Simulation summary

Si vacancy near the 4H-SiC/nitrided SiO2 interface, polar faces, 6.4 Å into the 4H-SiC from interface 2, the C face, (000-1), of 4H-SiC against nitrided SiO2, at a site bonded to 4 C by hybrid DFT (HSE06) (remark: one site in one model; this method missed its lab check) → isotropic part of the C-13 hyperfine tensor on the atom with the most spin, charge state -3 117.8 MHz